DFT results

At the GGA-PBEsol level, orthorhombic RuV3O8 in Cmmm, No. 65 (remark: doubtful) shows a density of states within about 0.4 eV of the Fermi level of 0.553 states/eV per atom, a spin polarisation near the Fermi level of 43.47 % and a largest spin moment on one atom of 0.536 μB. At the revPBE level, Fe7Co6Ni in P2/m (+1% biaxial strain in the (001) plane) shows a density of states within about 0.4 eV of the Fermi level of 0.752 states/eV per atom, a spin polarisation near the Fermi level of -62.11 % and a largest spin moment on one atom of 2.812 μB. According to GGA-PBE, Ca2Mn2N in P4/mmm has a density of states within about 0.4 eV of the Fermi level of 0.795 states/eV per atom and a largest spin moment on one atom of 3.879 μB. According to revTPSS, orthorhombic W6Ir5Pt in Pmm2, No. 25 has a density of states within about 0.4 eV of the Fermi level of 0.571 states/eV per atom. According to r²SCAN, monoclinic TaNb5C2N4 in C2/m, No. 12 (+0.8% biaxial strain in the (010) plane) has a density of states within about 0.4 eV of the Fermi level of 0.346 states/eV per atom, an energy relative to the unstrained cell of 2.436 meV/atom and a mean in-plane stress, positive in tension of 4.445 GPa. At the r2SCAN+D3(BJ) level, monoclinic Sn5CdO6 in Pm, No. 6 shows a density of states within about 0.4 eV of the Fermi level of 0.084 states/eV per atom. At the rVV10 level, monoclinic Hf2Ti4C3N3 in Cm, No. 8 shows a density of states within about 0.4 eV of the Fermi level of 0.314 states/eV per atom. According to DFT-LDA, trigonal Ti3W3Al2C4 in P3m1, No. 156 has a density of states within about 0.4 eV of the Fermi level of 0.378 states/eV per atom. At the GGA-PBE level, orthorhombic niobium(IV) oxide in Pbca, No. 61 shows a density of states within about 0.4 eV of the Fermi level of 0.561 states/eV per atom. According to PBE+D3(BJ), orthorhombic NbMo3S8 in Pmm2, No. 25 (+2.4% biaxial strain in the (010) plane, other dimensions held) has a density of states within about 0.4 eV of the Fermi level of 0.234 states/eV per atom, an energy relative to the unstrained cell of 15.48 meV/atom and a mean in-plane stress, positive in tension of 5.922 GPa. According to GGA-PBE, Cr2MoN3 in P-62m (P-62m order with 50% unlike pairs) has a density of states within about 0.4 eV of the Fermi level of 0.666 states/eV per atom. According to PBE+D3(BJ), monoclinic MoReS2Se2 in Cm, No. 8 (-1.6% uniaxial strain along [010]) has a density of states within about 0.4 eV of the Fermi level of 0.378 states/eV per atom, an energy relative to the unstrained cell of 2.197 meV/atom and a uniaxial stress, positive in tension of -2.601 GPa. At the r²SCAN level, orthorhombic TiNb3O8 in Immm, No. 71 (at 16 GPa) shows a density of states within about 0.4 eV of the Fermi level of 0.322 states/eV per atom. At the GGA-PBEsol level, monoclinic RuRhAl2 in Pm, No. 6 shows a density of states within about 0.4 eV of the Fermi level of 0.348 states/eV per atom. At the r²SCAN level, hexagonal Lu2Ni12P7 in P-6, No. 174 shows a density of states within about 0.4 eV of the Fermi level of 0.480 states/eV per atom. According to r²SCAN, monoclinic HfNbV2O8 in P2, No. 3 (no spin) (remark: doubtful) has a density of states within about 0.4 eV of the Fermi level of 0.759 states/eV per atom. At the LAK level, trigonal NbWAl10 in P312, No. 149 (remark: doubtful) shows a density of states within about 0.4 eV of the Fermi level of 0.254 states/eV per atom. According to GGA-PBE, tetragonal Hf5TiN6 in P4/mmm, No. 123 has a density of states within about 0.4 eV of the Fermi level of 0.333 states/eV per atom. According to GGA-PBEsol, rhombohedral Rh5PtB6 in R32, No. 155 (-1% biaxial strain in the (0001) plane) (remark: doubtful) has a density of states within about 0.4 eV of the Fermi level of 0.236 states/eV per atom. According to GGA-PBEsol, trigonal NbGeC2 in P3m1, No. 156 has a density of states within about 0.4 eV of the Fermi level of 0.226 states/eV per atom. According to r2SCAN+rVV10, orthorhombic W2MoReS8 in Pmm2, No. 25 has a density of states within about 0.4 eV of the Fermi level of 0.233 states/eV per atom. According to GGA-PBEsol, Co3S4 in Fd-3m has a density of states within about 0.4 eV of the Fermi level of 0.672 states/eV per atom. At the DFT-LDA level, orthorhombic argentic fluoride (+1% biaxial strain in the (001) plane) shows a density of states within about 0.4 eV of the Fermi level of 0.530 states/eV per atom. According to DFT-LDA, hexagonal NbTi2C2Si in P-6m2, No. 187 (remark: doubtful: the average over energy may be far from the value at the Fermi level itself, and can even change the other way) has a density of states within about 0.4 eV of the Fermi level of 0.370 states/eV per atom. According to DFT-LDA, monoclinic TiNbN2 in P2/m, No. 10 (+1.6% biaxial strain in the (001) plane, other dimensions held) has a density of states within about 0.4 eV of the Fermi level of 0.436 states/eV per atom, an energy relative to the unstrained cell of 11.15 meV/atom and a mean in-plane stress, positive in tension of 11.34 GPa. According to DFT-LDA, InAgO in Cmme has a density of states within about 0.4 eV of the Fermi level of 0.134 states/eV per atom. At the GFN1-xTB (tight binding) level, trigonal Si3C in P3m1, No. 156 (at 6 GPa) (remark: doubtful: it relaxed to a cell whose proportions differ from the given one's by over 8%) shows a density of states within about 0.4 eV of the Fermi level of 0.140 states/eV per atom. According to rev-vdW-DF2, As4SeS in Pc (remark: doubtful) has a density of states within about 0.4 eV of the Fermi level of 0.368 states/eV per atom. At the GGA-PBEsol level, monoclinic Si4GeC2Sn in Cm, No. 8 shows a density of states within about 0.4 eV of the Fermi level of 0.232 states/eV per atom and an energy relative to the Pm order with 71% unlike pairs of 107.2 meV/atom. At the r²SCAN level, hexagonal V10Sn3Si3 in P-62m, No. 189 shows a density of states within about 0.4 eV of the Fermi level of 0.737 states/eV per atom. According to GGA-PBEsol, hexagonal Zr5CuSn3 in P6_3/mcm, No. 193 (-1% uniaxial strain along [11-20]) has a density of states within about 0.4 eV of the Fermi level of 0.750 states/eV per atom, an energy relative to the unstrained cell of 1.443 meV/atom and a uniaxial stress, positive in tension of -2.031 GPa. According to optB88-vdW, orthorhombic LiTa2O5 in Pnma, No. 62 (remark: doubtful: a missing or small moment may come from starting with too little spin, or none) has a density of states within about 0.4 eV of the Fermi level of 0.315 states/eV per atom.